[optB86b-vdW] laitakarite (Bi4Se2S): formation energy from the elements = -0.3 eV atom⁻¹
[r2SCAN, static, by perturbation theory] K2TeSe2 (Cmc21, #36): static powder d_eff = 459.62 pm/V, static SHG d_max (parallel polarizations) = 770.20 pm/V
[r2SCAN+U] iron titanium niobium oxide (FeTi2NbO8) (Amm2, #38): bulk modulus = 209 GPa
[DFT-r2SCAN] Ta3NbMo2C2N4 (Pm): cell volume per atom = 11 Å³ per atom
[DFT-r2SCAN] Mg2W3O8 (P63mc), temperature: 300: c-axis κ_lat at 300 K from first-principles Boltzmann transport (r²SCAN) = 11.37 W/m-K
[r2SCAN+rVV10] CuCdMnPtO6 (Pmma): cell volume per atom = 11 Å³ per atom
[r2SCAN+rVV10] TaSb3O8 (P-1, #2), (0 1 1)-oriented surface: γ_surf = 0.9 J/m2
[DFT-r2SCAN] GeAsP (Pbam), (010) surface: IP = 5.4 eV
[r2SCANh] Mo4SiO8 (F-43m, #216): optical permittivity ε_opt = 6.06, minimum optical phonon frequency at q = 0 = 149 cm-1, highest Γ-point phonon frequency including LO–TO splitting = 836 cm-1
[r2SCAN+rVV10] NaLi3CuAgSb2 (Pmm2), (101) surface: γ_surf = 0.6 J/m2
[DFT-r2SCAN] Ni-Rh-Ir compound Ni2RhIr2 (Cmcm, #63) (remark: the magnetic order is undecided): maximum local magnetic moment = 0.72 μ_B, magnetic polarization J = 0.45 T, abs((N_↑ − N_↓)/(N_↑ + N_↓)) at EF = 27 %, energy gain of the FM state over the most stable alternative spin configuration = 2 meV per magnetic atom
[DFT-r2SCAN] V-Mo compound V4Mo (R-3m, #166): bulk modulus = 175 GPa